Computed values

r2SCAN+D4 run on Si2Te3I2 (space group P-1) finished: energy of formation = -0.17 eV per atom